DFT results

1. PbTe2 in Pnnm, #58: rev-vdW-DF2 volume 40.2 Å³ per atom
2. La2Pd6P in R-3m, #166, (0001) facet, t_film = 22.6 Å: rev-vdW-DF2 density of states within about 0.2 eV of the Fermi level 0.521 states/eV per atom
3. InAl3N4 in Pm, #6, neutral vacant N site (VN) (site 3 of 8), calculated in a cell of 32 atoms: r²SCAN net spin moment of the cell 1 μB, largest spin moment on one atom 0.088 μB
4. Heusler TaCo2Al, As replacing Al (AsAl), 1 of 8 replaced: GGA-PBEsol density of states within about 0.4 eV of the Fermi level 0.633 states/eV per atom, spin polarisation near the Fermi level -26.70 %, net spin moment of the cell 15.98 μB, largest spin moment on one atom 1.002 μB
5. TiNi3Al4 in I4/mmm, #139, (100) facet, t_film = 9.7 Å: r²SCAN work function 4.47 eV
6. V2CoNiSi2 in R-3m, #166, (11-20) facet, t_film = 7.6 Å: GGA-PBEsol density of states within about 0.2 eV of the Fermi level 0.750 states/eV per atom, spin polarisation near the Fermi level -8.83 %, largest spin moment on one atom 1.685 μB
7. Ta2WMn in Pmma, #51: r2SCAN+rVV10 density of states within about 0.2 eV of the Fermi level 0.527 states/eV per atom
8. TiPtCuAl in F-43m, #216: DFT-LDA density of states within about 0.2 eV of the Fermi level 0.405 states/eV per atom, mean Fermi velocity 2.592 10⁵ m/s
9. YbCdSn in P-62m, #189, (10-10) facet, t_film = 6.5 Å: HSE work function 3.45 eV
10. Ta7Se12 in C2/m, #12, 2D sheet, layer number N = 1: rVV10 cleavage energy 0.49 J/m²
11. Sc2Pt8As in P4/mmm, neutral Pt vacancy (site 3 of 3), 33-atom cell: GGA-PBEsol density of states within about 0.4 eV of the Fermi level 0.422 states/eV per atom
12. NbPt6Ni2 in C2/m, #12, (001) facet, t_film = 11.5 Å: r²SCAN density of states within about 0.2 eV of the Fermi level 1.081 states/eV per atom
13. Ag5In2Sn2 in P-1, (010) surface, 20.3 Å film: GGA-PBEsol computed band gap 0.00 eV
14. Ti5Ge3 in P-31m, #162, Bi replacing Ge (BiGe), 1 of 18 replaced: BEEF-vdW density of states within about 0.4 eV of the Fermi level 0.823 states/eV per atom
15. AuCuSnBi in P3m1, #156, (11-20) facet, t_film = 6.5 Å: r²SCAN surface energy 0.65 J/m²
16. TiTe in I4_1md, #109, neutral interstitial C (C_i), calculated in a cell of 36 atoms: GGA-PBEsol computed gap between filled and empty levels 0.000 eV